DFT results

hexagonal GaN, iron–germanium complex (Fe_Ga–Ge_Ga), in its lowest form at each charge
functional: HSE06 hybrid DFT
remark: not checked against measurements
relaxation volume at charge +1, Fermi level at the top of the valence band: 0.1 Å^3
relaxation volume (charge state +1, electron reservoir at the CBM): 6.2 Å^3
rate of change of the formation energy with equibiaxial tensile strain in (001), charge +1, Fermi level at the top of the valence band: -29 meV/%
strain derivative of the defect formation energy for uniaxial stress along [100] (tensile strain positive), charge state +1, EF at the VBM, minimum over defect orientations: -11 meV/%
max ∂E_form/∂ε for [100] uniaxial stress, tension positive, maximum taken over orientations, charge state q = +1, εF = VBM: -8 meV/%

bare Mo(110), Hf atom (bonded to 3 N and C, and to 3 Mo of the surface) of intact adsorbed HfCp(NMe2)3, coverage 0.89 per nm²
functional: r2SCAN on r2SCAN+rVV10 geometries
remark: partly dissociated, with a bond stretched by over 18%
ground-state Bader charge of Hf: 2.03 e
Bader charge of Hf with the core hole (hole charge included): 1.66 e
Bader electron gain ΔN of the adsorbate in response to core ionization (overestimates the transferred charge): 1.16

reaction Ru(acac)2(CO)2* + O* → Ru(CH3C(O)CHC(CH2)O)(acac)(CO)2* + OH* on Ru(0001) precovered with 5.0 O per nm², 1.59 nm² cell, acac: acetylacetonate
functional: optB88-vdW//rev-vdW-DF2
remark: the same calculation in rev-vdW-DF2 missed its lab check on clean surfaces' barriers; the clean surface's cell may differ in width
change in transition-state energy from the clean surface, with both energies relative to the gas: 0.66 eV

Zr substituting for Ru at the Σ3 (111)[1-10] symmetric tilt grain boundary in CsCl-type RuAl, substituting for Ru 1.2 Å from the boundary plane, one solute atom per 0.62 nm²
functional: r2SCAN meta-GGA
remark: not checked against measurements
segregation energy E_seg (zero: solute substituting in bulk RuAl, negative: bound): -0.07 eV

hfac ligand loss from adsorbed Al(hfac)(CH₃)₂, giving Al(CH₃)₂* + hfac* on Cu(111), hfac: hexafluoroacetylacetonate
functional: optB88-vdW//rev-vdW-DF2
remark: the same calculation in rev-vdW-DF2 missed its lab check; only an estimate, as no saddle converged
Ea from the adsorbed reactant: 1.70 eV
saddle-point energy with respect to the gaseous reactant: 0.88 eV

nitrogen vacancy (V_N) in the vicinity of the Al₂O₃/Al₀.₂₅Ga₀.₇₅N(0001) interface, 0.9 Å into the Al0.25Ga0.75N from interface 2, the N face, (000-1), of Al0.25Ga0.75N against Al2O3, total charge +2, reaction: H in the N vacancy → the vacancy + H on a nearby anion
functional: r2SCAN + harmonic transition-state theory
remark: one path at one site in one model; the products have a lower arrangement; only H's modes are counted; no tunnelling; not checked against measurements
hydrogen/deuterium rate ratio of the back reaction at 125 °C: 4.2
hydrogen/deuterium rate ratio of the back reaction at 400 °C: 2.5

a-GaZnO (Ga:Zn = 5:1), Ga atom (bonded to 4 O; 2.82 Å from the defect) at interstitial H (charge -1; as H on metal; nearest metals Ga at 1.5 Å, Zn at 2.1 Å, Ga at 2.5 Å, Ga at 2.8 Å and Ga at 2.9 Å)
functional: HSE06 on r2SCAN geometries
remark: such values missed their lab check; a learned potential made the glass; usually not the lowest form at this charge; the sign means little, as η is near 1
nuclear quadrupole coupling constant C_Q of ⁷¹Ga: 12.8 MHz

Ga₂O₃ (amorphous), Ga atom (neighbours O at 1.83, 1.92 and 1.96 Å; H at 1.51 Å; nearest metal Ga at 2.85 Å; 1.51 Å from the defect) at interstitial H (charge -1; as H on metal; nearest metals Ga at 1.5 Å, Ga at 2.4 Å, Ga at 3.1 Å, Ga at 3.2 Å and Ga at 3.3 Å)
functional: LAK on r2SCAN geometries
remark: such values missed their lab check; a learned potential made the glass; usually not the lowest form at this charge; the sign means little, as η is near 1
nuclear quadrupole coupling constant C_Q of ⁷¹Ga: -38.5 MHz
asymmetry parameter of the nuclear quadrupole interaction: 0.98

interstitial O near the SiO₂/GaN(11̄00) interface, 5.4 Å into the GaN from interface 1, bonded to 4 Ga at charge +2, bonded to 1 Ga + 1 N at charge 0, Fermi level at the VBM of GaN, against O2 molecules
functional: r2SCAN meta-GGA
remark: one site in one model; not checked against measurements
E^f (q = 0): 1.43 eV

gaseous BCl2(NC4H8), name: dichloro(pyrrolidino)borane
functional: ωB97M-V//ωB97X-D3(BJ)
remark: not checked against measurements; the ion is at best metastable
first VDE of the corresponding monoanion: 0.62 eV

hydroxylated monoclinic HfO2(001), with 7.6 bridging OH per nm², C atom (bonded to 2 O, and to O of the surface) of intact adsorbed CO2, coverage 0.95 per nm²
functional: r2SCAN+rVV10
remark: a bond of the surface opens
distance from C to its nearest bonded O neighbour: 1.21 angstrom
maximum bond distance r_max(C–O): 1.42 angstrom
adsorbate–surface C–O bond length: 1.28 angstrom
vertical distance above the highest heavy atom of the adsorbate-free surface: 1.1 angstrom

bare monoclinic ZrO2(-111), reaction ZnEt2 → ZnEt* + Et* (dissociative adsorption), 1.33 nm² cell
functional: r2SCAN+rVV10
remark: this method missed its lab check on barriers; a lower path may exist; the saddle may be that of another motion
E(TS) − E(adsorbed reactants): 0.71 eV
saddle-point energy relative to the reactant asymptote: -0.88 eV
backward energy barrier: 0.09 eV
overall ΔE‡ (greatest rise from any state to any that follows it): 0.71 eV

amorphous mixed oxide of indium, gallium and zinc in the atomic proportions 1:1:4, O atom (neighbours Ga at 1.83 Å (which has 4 O), Zn at 1.92 Å (4 O), In at 2.09 Å (6 O)), defect-free, quenched sample 6, 1 eV broadening, energy scale calibrated to ZnO's measured peak
functional: LAK with a full core hole on r2SCAN geometries
remark: such values missed their lab check; a learned potential made the glass
O K-edge onset energy (σ = 0.25 Mb): 532.20 eV
E_centroid (O K-edge XAS, 528–548 eV): 538.29 eV
O K-edge XAS peak position (1st of 2 peaks): 534.0 eV
O K-edge NEXAFS peak energy (2nd peak out of 2): 540.0 eV

amorphous mixed oxide of indium, gallium and zinc in the atomic proportions 2:3:1, Ga atom (bonded to 5 O; 3.38 Å from the defect) at an O vacancy holding two H (charge 0; as two H on metals; the missing O was bonded to 1 In, 2 Ga and 1 Zn; nearest metals Ga at 2.0 Å, Ga at 2.2 Å, In at 2.3 Å, Zn at 2.8 Å and Ga at 3.4 Å)
functional: HSE06 on r2SCAN geometries
remark: such values missed their lab check; a learned potential made the glass
nuclear quadrupole coupling constant C_Q of ⁷¹Ga: 11.3 MHz

ZnF₂ (101), reaction Zn* + 2 F* + 2 Al(CH3)3(g) → Zn vacancy + Zn(CH3)2(g) + 2 AlF(CH3)2(g) at a top Zn atom (originally bonded to 5 F), 1.32 nm² cell
functional: ωB97M-V//r2SCAN+rVV10
remark: r2SCAN+rVV10 missed its lab check on which materials etch
ΔE_rxn per atom removed (overall reaction): 1.07 eV

gas-phase dissociation ScCl3(NCMe)⁻ (rearranged) → ScCl2(NCMe) + Cl⁻, NCMe: acetonitrile
functional: ωB97M-V//ωB97X-D3(BJ)
remark: not checked against measurements
D(0 K): 2.86 eV